Calculations on C2/c tantalum pentoxide (100) covered by R$\bar{3}$c aluminum fluoride (0001) with r²SCAN+rVV10 with HSE06 band edges yield a valence offset (film less substrate) of -3.21 eV and a conduction offset (film less substrate) of 2.85 eV.
Calculations on the AlAs$_{1-x}$Sb$_x$ (x = 0.6875)/gallium antimonide heterojunction, pseudomorphic on GaSb(001) with HSE06+SOC yield an electron barrier from the first layer into the second of -0.247 eV, a hole barrier from the first layer into the second of -0.531 eV, a calculated first layer's gap of 1.368 eV and a calculated second layer's gap of 0.589 eV.
With r²SCAN+rVV10, we obtain for titanium nitride (001) on top of yttrium oxyfluoride (0001) (remark: this method failed a lab check: a work of adhesion's change between two substrates) a work of separation of 0.47 J/m², a work of adhesion (at most twice the metal's surface energy) of 0.47 J/m² and a contact angle of 138 degrees.
With r²SCAN+rVV10, we obtain for a film of I4/mmm barium orthoplumbate (001) on I$\bar{4}$2d copper aluminum ditelluride (001) a work of separation of 0.41 J/m², a shortest distance across of 2.46 Å and an interface dipole of -1.98 eV.
Calculations on a film of Pm$\bar{3}$m ScPd$_3$(111) on P$\bar{3}$m1 GST(0001) with r²SCAN+rVV10 (remark: this method failed a lab check: work of separation) yield a work of separation of 1.47 J/m².
Calculations on I$\bar{4}$2d copper aluminum ditelluride (110) covered by F$\bar{4}$3m copper(I) iodide (110) with HSE06 (remark: not checked against measurements) yield a valence offset (film less substrate) of -0.37 eV and a conduction offset (film less substrate) of 0.07 eV.
With r²SCAN+rVV10, we obtain for monolayer SnSe2 on Au(111) a unrelaxed work of separation of 0.725 J/m², a spacing of 2.552 Å, a work function of the contact of 5.275 eV and a change of vacuum level on adding the sheet of -0.218 eV.
Calculations on a film of F$\bar{4}$3m aluminum antimonide (110) on I$\bar{4}$2d silver gallium telluride (110) with r²SCAN+rVV10 yield a work of separation of 1.13 J/m², a shortest distance across of 2.63 Å and an interface dipole of 0.01 eV.
Calculations on interfacial La_Ti in TiSi(111)/Si(001) (1.12×10¹⁴ per cm²) with HSE06 (remark: an idealized interface; the same calculation in r2SCAN failed its lab check) yield a segregation energy (from the interior of TiSi) of -2.97 eV and a shift of the electron barrier (doped less clean) of 0.00 eV.
Calculations on the β-Al$_{0.75}$In$_{0.5}$Ga$_{0.75}$O$_3$/β-Ga$_2$O$_3$ heterojunction, pseudomorphic on β-Al$_{0.75}$In$_{0.5}$Ga$_{0.75}$O$_3$(010) with a dielectric-dependent hybrid+SOC yield an electron barrier from the first layer into the second of -0.065 eV, a calculated first layer's gap of 4.952 eV and a calculated second layer's gap of 4.866 eV.
Calculations on c-BN(110) contacted by Ti$_2$AlC with r2SCAN yield an interface energy of 1.70 J/m².
With r²SCAN+rVV10, we obtain for a film of P6$_3$/mmc gallium selenide (0001) on I$\bar{4}$2d copper indium telluride (001) a work of separation of 0.14 J/m², a shortest distance across of 3.59 Å and an interface dipole of -0.05 eV.